First-principles data

We ran the study of a defect in DD-RSH-CAM (with r2SCAN+rVV10's lattice and size correction) on a Hg-on-Cd antisite in mercury cadmium selenide (HgCd₂Se₃) [Cc, #9] and found that its DD-RSH-CAM donor transition level below the conduction band minimum is 1.25 eV and its depth of the deepest CTL from the closest band edge (DD-RSH-CAM functional) is 0.02 eV.

We ran r2SCAN+rVV10 on the La-Cu-In compound La₃Cu₂In₃ [C2/m, #12] and found that its K0 is 56 GPa.

When TaMnPd6 [P4/mmm] is calculated with r²SCAN, the calculated density is 12.04 g cm⁻³, the decomposition energy ΔEd (compound minus competing phases) is -39 meV/atom, the cohesive energy per atom is 4.94 eV/atom and the density of states at the Fermi level is 0.25 per eV per atom.

When CuAsTe [Pnma, #62] is calculated with r²SCAN, the surface energy of the most stable facet and termination is 0.33 J m-2.

When the Ta-Cr-Re compound Ta₂CrRe [Fm-3m, #225] is calculated with r²SCAN (remark: the magnetic order is undecided), the site magnetic moment (max.) is 1.06 μ_B, the magnetisation μ0M is 0.14 T, the Fermi-level spin polarization magnitude is 54 % and the energy of the lowest non-ferromagnetic order relative to the ferromagnetic state is 4 meV per magnetic atom.

When Mg3Ni4Si4N3 [I4/mmm] is calculated with r²SCAN, the ΔEf is -0.58 eV/atom.

When ordered Mg₀.₇₅Zn₀.₂₅Te [Pmn2₁, #31] is calculated with r2SCAN+rVV10, the K0 is 41 GPa.

When sulvanite-type Cu3TaS4 [P-43m] is calculated with r²SCAN, the shear elastic modulus is 27 GPa and the Young's modulus E is 67 GPa.

We ran r²SCAN on the La-Al-Sn compound La₂Al₂Sn [P4/mbm, #127] and found that its ΔEf is -0.57 eV/atom.

When TlSbO₃ [R-3, #148] is calculated with a search for surface states (r2SCAN), the computed intrusion of empty surface bands into the bulk gap is 0.04 eV, the computed extent of occupied surface states into the band gap is 0.00 eV and the computed energy range of the band gap covered by surface states is 0.04 eV.

When the (10-14) facet of hafnium zirconium nitride (Hf₂Zr₃N₄) [P-3m1, #164] is calculated with r²SCAN, the surface energy σ is 1.80 J m-2.

When Na2MgSiO4 [Pc] is calculated with HSE, the computed bandgap energy is 5.66 eV.

We ran r²SCAN on YSbSe3 [Pnma] and found that its cell volume per atom is 26.8 Å³/atom.

We ran r²SCAN on niobium zinc nitride (Nb₃Zn₃N) [Fd-3m, #227] and found that its calculated density is 8.28 g cm⁻³, its decomposition energy ΔEd (compound minus competing phases) is -34 meV/atom, its cohesive energy per atom is 4.68 eV/atom and its density of states at the Fermi level is 0.58 per eV per atom.

We ran r²SCAN on YPd3Au2 [P6/mmm] and found that its magnetization M is 0.00 μB/atom.

When the (213) facet of Li-Cu compound LiCu₃ [I4/mmm, #139] is calculated with r²SCAN, the electron work function is 3.68 eV.